{"formula": "orthorhombic FeGaAl(010) surface", "sg": "Pmmm", "xc": "RPBE", "RPBE ΔE_ads(*H) [eV]": -0.62, "ΔE_ads(CH₃) at the RPBE level [eV]": 0.51, "ΔE_H* − ΔE_CH₃* from RPBE [eV]": -1.14}
{"formula": "orthorhombic InSe", "sg": "Pnnm", "xc": "r²SCAN", "crystallographic density Dx [g cm⁻³]": 5.80, "formation energy ΔEcp relative to the most competing phases [meV atom⁻¹]": 36, "atomisation energy per atom [eV per atom]": 3.11, "experimental value": "InSe (phase not stated): density = 5.55 g/cm³"}
{"formula": "V5GaC2", "sg": "Immm", "xc": "r²SCAN", "B0 [GPa]": 230}
{"formula": "Mg4Ir2B3", "sg": "C2/m", "case": "(100) surface", "xc": "RPBE", "RPBE ΔE_ads(*H) [eV]": -0.66, "RPBE ΔE_ads(*O) [eV]": -1.44, "ΔE_H* − ΔE_O* (RPBE) [eV]": 0.78}
{"formula": "Nd2Ir2O7", "sg": "Fd-3m", "case": "(111) surface", "xc": "r²SCAN", "γ_surf [J m-2]": 1.34}
{"formula": "orthorhombic Sr(N₃)₂", "sg": "Fddd", "xc": "r2SCANh", "net spin moment [μ_B/atom]": 0.00}
{"formula": "double perovskite Ca₃WO₆", "xc": "r2SCAN+U", "B0 [GPa]": 132}
{"formula": "Ti7In3", "sg": "C2/m", "xc": "r²SCAN", "B0 [GPa]": 103}
{"formula": "monoclinic LaSbO₄", "sg": "P2₁/c", "xc": "DD-RSH-CAM with spin-orbit coupling", "calculated DD-RSH-CAM minimum direct gap minus fundamental gap [eV]": 0.20}
{"formula": "MgAl10O16", "sg": "R3m", "xc": "r²SCAN", "crystallographic density Dx [g cm⁻³]": 3.65, "formation energy ΔEcp relative to the most competing phases [meV atom⁻¹]": 30, "atomisation energy per atom [eV per atom]": 6.34}
{"formula": "hexagonal GaVO₃", "sg": "P6₃/mmc", "xc": "r2SCAN+U", "formation energy [eV per atom]": -2.29}
{"formula": "HfNb3C4", "sg": "Cmmm", "case": "(021) surface", "xc": "r²SCAN", "γ_surf [J m-2]": 1.66}
{"formula": "orthorhombic ZnBeO₂", "sg": "Pna2₁", "xc": "r2SCAN+rVV10", "crystallographic density Dx [g cm⁻³]": 4.93, "formation energy ΔEcp relative to the most competing phases [meV atom⁻¹]": 22, "atomisation energy per atom [eV per atom]": 5.12}
{"formula": "hexagonal ZrOsGe", "sg": "P6̄2m", "xc": "r²SCAN", "B0 [GPa]": 213}
{"formula": "monoclinic Sr₂InAl₃(001) surface", "sg": "Cm", "xc": "r²SCAN", "remark": "on the SrAl side of (001), N next to Sr, H to Al", "energy of dissociatively adsorbed NH₃ with adjacent fragments, using the r²SCAN functional [eV]": -1.01}
{"formula": "orthorhombic CoTeO₃", "sg": "Pnma", "xc": "r²SCAN", "crystallographic density Dx [g cm⁻³]": 6.50, "formation energy ΔEcp relative to the most competing phases [meV atom⁻¹]": 82, "atomisation energy per atom [eV per atom]": 4.19}
{"formula": "hexagonal ScMg₅", "sg": "P6̄2m", "xc": "r²SCAN", "formation energy [eV per atom]": 0.02}
{"formula": "monoclinic LiPd₃Si₂", "sg": "P2₁/m", "xc": "r²SCAN", "B0 [GPa]": 129}
{"formula": "trigonal Sc₂Rh₃In(112̄0) surface", "sg": "P3̄m1", "xc": "the study of adsorption in HSE06 (starting from r2SCAN's structures)", "ΔE_ads(CO) at the HSE06 level [eV]": -2.062}
{"formula": "tetragonal CdIn₂GeAs₄", "sg": "I4̄2m", "xc": "r2SCAN+rVV10", "B0 [GPa]": 62}
{"formula": "Ti2NbCo3", "sg": "Imma", "xc": "r²SCAN", "B0 [GPa]": 172}
{"formula": "Ti4MoIr3", "sg": "I4/mmm", "case": "(105) surface", "xc": "r²SCAN", "γ_surf [J m-2]": 2.74}
{"formula": "pyrophanite (MnTiO3)", "sg": "R-3", "xc": "r²SCAN", "calculated energy band gap [eV]": 1.91}
{"formula": "hcp Ti", "case": "dilute solid solution of indium", "xc": "r²SCAN", "Ti-site substitutional solution enthalpy of In [eV]": -0.51, "ΔH_sol(In on Ti site) at saturation [eV]": 0.28, "change in supercell volume on replacing one titanium atom with indium [Å3]": 3.6}